Relaxed structures from a DFT study of the reaction O-H* + WF6 → O-WF5* + HF (first ligand exchange) on α-quartz SiO2(10-10) with 7.6 vicinal silanols per nm²

They can include metastable forms and reference structures, such as a clean host or a free molecule. Learned potentials proposed many of the starting structures, and made any amorphous part.

A slab (F5H19O70Si30W), relaxed in r2SCAN+rVV10 with the first 50 atoms held:
125
Lattice="11.1211 0 0 0.9374 11.7659 0 0 0 27.5" pbc="T T F"
O 2.27 1.44 6
O 9.13 3.794 6
O 4.869 6.147 6
O 11.729 8.5 6
O 7.468 10.853 6
H 1.326 1.627 6.058
H 8.186 3.98 6.058
H 3.925 6.333 6.058
H 10.785 8.686 6.058
H 6.524 11.04 6.058
H 9.506 0.821 6.15
H 5.246 3.174 6.15
H 0.985 5.527 6.15
H 7.845 7.88 6.15
H 3.584 10.234 6.15
O 10.154 1.363 6.607
O 5.894 3.716 6.607
O 1.632 6.069 6.607
O 8.493 8.422 6.607
O 4.232 10.776 6.607
Si 2.844 0.477 7.166
Si 9.704 2.83 7.166
Si 5.443 5.183 7.166
Si 1.182 7.536 7.166
Si 8.042 9.89 7.166
O 4.239 1.069 7.729
O 11.099 3.422 7.729
O 6.838 5.776 7.729
O 2.577 8.129 7.729
O 9.437 10.482 7.729
O 1.736 0.404 8.334
O 8.596 2.757 8.334
O 4.335 5.11 8.334
O 11.196 7.464 8.334
O 6.935 9.817 8.334
O 6.589 1.14 8.897
O 2.328 3.493 8.897
O 9.188 5.846 8.897
O 4.928 8.199 8.897
O 11.788 10.552 8.897
Si 5.005 1.33 9.123
Si 0.744 3.684 9.123
Si 7.604 6.037 9.123
Si 3.343 8.39 9.123
Si 10.203 10.743 9.123
Si 8.002 1.723 9.425
Si 3.741 4.076 9.425
Si 10.601 6.429 9.425
Si 6.34 8.782 9.425
Si 2.079 11.135 9.425
O 4.747 2.837 9.646
O 9.005 0.482 9.651
O 0.483 5.189 9.653
O 7.342 7.543 9.655
O 3.083 9.895 9.654
O 4.456 0.29 10.237
O 11.314 2.628 10.211
O 7.066 4.989 10.224
O 2.795 7.344 10.221
O 9.626 9.691 10.203
O 0.954 0.152 10.82
O 7.812 2.508 10.819
O 3.536 4.855 10.815
O 10.392 7.214 10.815
O 6.111 9.569 10.819
Si 0.682 1.643 11.391
Si 7.517 3.987 11.403
Si 3.21 6.324 11.397
Si 10.038 8.682 11.389
Si 5.84 11.049 11.413
O 2.053 2.225 12.02
O 8.868 4.545 12.103
O 4.552 6.862 12.127
O 11.359 9.268 12.114
O 7.202 11.589 12.093
O 6.289 3.897 12.441
O 1.953 6.225 12.402
O 8.786 8.556 12.398
O 10.617 1.56 12.477
O 4.634 10.97 12.503
O 2.624 9.325 13.228
O 9.572 11.732 13.214
O 4.366 2.293 13.309
Si 7.059 0.205 13.444
Si 2.775 2.539 13.439
O 11.191 4.639 13.41
O 6.903 6.956 13.386
Si 9.602 4.892 13.503
Si 5.316 7.193 13.508
Si 1.044 9.59 13.467
Si 4.064 9.944 13.6
Si 10.061 0.608 13.663
Si 5.798 2.956 13.667
Si 1.531 5.299 13.667
Si 8.347 7.647 13.67
O 2.589 4.097 13.822
O 5.113 8.76 13.844
O 6.849 1.745 13.86
O 9.407 6.449 13.868
O 12.002 11.13 13.895
O 2.208 1.571 14.598
O 9.023 3.941 14.698
O 4.758 6.264 14.725
O 11.681 8.61 14.682
O 7.452 11.022 14.662
O 10.046 1.431 15.046
H 1.341 1.711 14.995
H 9.656 2.327 15.031
O 5.897 3.803 15.038
H 8.097 4.027 14.973
O 1.705 6.17 15.019
H 3.819 6.308 14.975
H 1.278 7.05 15.032
O 8.463 8.53 15.014
H 10.769 8.68 15.003
H 8.042 9.412 15.013
H 5.461 4.678 15.055
O 3.941 10.688 15.063
H 7.024 11.477 15.4
F 4.654 0.387 16.506
F 5.612 9.578 16.736
W 4.279 10.862 16.859
F 2.08 0.405 17.123
F 3.05 9.555 17.275
F 4.727 10.982 18.65

A slab (F5H19O70Si30W), relaxed in r2SCAN+rVV10 with the first 50 atoms held:
125
Lattice="11.1211 0 0 0.9374 11.7659 0 0 0 27.5" pbc="T T F"
O 2.27 1.44 6
O 9.13 3.794 6
O 4.869 6.147 6
O 11.729 8.5 6
O 7.468 10.853 6
H 1.326 1.627 6.058
H 8.186 3.98 6.058
H 3.925 6.333 6.058
H 10.785 8.686 6.058
H 6.524 11.04 6.058
H 9.506 0.821 6.15
H 5.246 3.174 6.15
H 0.985 5.527 6.15
H 7.845 7.88 6.15
H 3.584 10.234 6.15
O 10.154 1.363 6.607
O 5.894 3.716 6.607
O 1.632 6.069 6.607
O 8.493 8.422 6.607
O 4.232 10.776 6.607
Si 2.844 0.477 7.166
Si 9.704 2.83 7.166
Si 5.443 5.183 7.166
Si 1.182 7.536 7.166
Si 8.042 9.89 7.166
O 4.239 1.069 7.729
O 11.099 3.422 7.729
O 6.838 5.776 7.729
O 2.577 8.129 7.729
O 9.437 10.482 7.729
O 1.736 0.404 8.334
O 8.596 2.757 8.334
O 4.335 5.11 8.334
O 11.196 7.464 8.334
O 6.935 9.817 8.334
O 6.589 1.14 8.897
O 2.328 3.493 8.897
O 9.188 5.846 8.897
O 4.928 8.199 8.897
O 11.788 10.552 8.897
Si 5.005 1.33 9.123
Si 0.744 3.684 9.123
Si 7.604 6.037 9.123
Si 3.343 8.39 9.123
Si 10.203 10.743 9.123
Si 8.002 1.723 9.425
Si 3.741 4.076 9.425
Si 10.601 6.429 9.425
Si 6.34 8.782 9.425
Si 2.079 11.135 9.425
O 4.747 2.837 9.646
O 9.005 0.482 9.652
O 0.483 5.189 9.653
O 7.342 7.543 9.656
O 3.083 9.895 9.654
O 4.455 0.29 10.237
O 11.315 2.628 10.212
O 7.066 4.989 10.224
O 2.796 7.344 10.221
O 9.626 9.69 10.203
O 0.954 0.152 10.82
O 7.813 2.508 10.819
O 3.536 4.856 10.815
O 10.392 7.214 10.814
O 6.11 9.569 10.819
Si 0.684 1.643 11.392
Si 7.513 3.986 11.403
Si 3.207 6.324 11.398
Si 10.037 8.682 11.389
Si 5.839 11.049 11.413
O 2.055 2.224 12.022
O 8.86 4.545 12.109
O 4.547 6.861 12.132
O 11.358 9.269 12.114
O 7.2 11.589 12.093
O 6.28 3.892 12.436
O 1.947 6.225 12.399
O 8.784 8.555 12.397
O 10.619 1.562 12.477
O 4.632 10.968 12.503
O 2.621 9.324 13.23
O 9.573 11.734 13.209
O 4.362 2.292 13.325
Si 7.06 0.206 13.442
Si 2.771 2.541 13.444
O 11.187 4.638 13.412
O 6.901 6.958 13.388
Si 9.598 4.891 13.507
Si 5.314 7.193 13.512
Si 1.041 9.591 13.468
Si 4.061 9.944 13.602
Si 10.06 0.609 13.661
Si 5.797 2.956 13.669
Si 1.526 5.301 13.666
Si 8.346 7.648 13.671
O 2.587 4.101 13.82
O 5.109 8.76 13.848
O 6.85 1.745 13.858
O 9.405 6.449 13.869
O 12.002 11.132 13.894
O 2.196 1.579 14.604
O 9.02 3.941 14.703
O 4.759 6.263 14.731
O 11.675 8.612 14.683
O 7.459 11.024 14.663
O 10.045 1.431 15.044
H 1.321 1.711 14.985
H 9.654 2.327 15.03
O 5.91 3.807 15.037
H 8.092 4.023 14.973
O 1.701 6.173 15.017
H 3.82 6.304 14.979
H 1.273 7.053 15.03
O 8.466 8.532 15.013
H 10.761 8.68 14.999
H 8.044 9.415 15.014
H 5.471 4.681 15.057
O 3.936 10.689 15.064
H 7.022 11.479 15.394
F 4.657 0.415 16.468
F 5.641 9.608 16.721
W 4.298 10.881 16.854
F 2.09 0.413 17.129
F 3.091 9.565 17.301
F 4.778 11.025 18.635
